[r²SCAN+rVV10] dried a-SiO2 with strained, exposed Si sites and 1.4 free OH/nm², reaction GeH4 → GeH3* + H* (with the H going to the surface's O, opening one of the surface's Si-O bonds), simulation cell cross-section 1.45 nm² (remark: one patch of a glass that a learned potential made; the slab has a lower form): partial charge of the reacting O atom at the transition state from Bader analysis = -1.52 e, partial charge of the reacting Si atom at the transition state from Bader analysis = 3.17 e, partial charge of the reacting Ge atom at the transition state from Bader analysis = 1.02 e, partial charge of the reacting H atom at the transition state from Bader analysis = -0.09 e
[r²SCAN+rVV10] amorphous HfO2 surface bearing 6.7 OH groups per nm², reaction O-H* + HfCpCl3 → O-HfCl3* + CpH (HfCpCl3 = trichloro(cyclopentadienyl)hafnium) at a full inhibitor layer of bis(dimethylamino)dimethylsilane (bound by SiMe2(NMe2)2 + H* → SiC4H12N* + C2H7N; 1.7 per nm²), less one molecule per cell,, simulation cell cross-section 1.19 nm² (remark: an unconfirmed saddle; one patch of a glass that a learned potential made; other bonds change too): partial charge of the reacting O atom at the transition state from Bader analysis = -1.29 e, partial charge of the reacting H atom at the transition state from Bader analysis = 0.58 e, partial charge of the reacting Hf atom at the transition state from Bader analysis = 2.45 e, partial charge of the reacting C atom at the transition state from Bader analysis = -0.15 e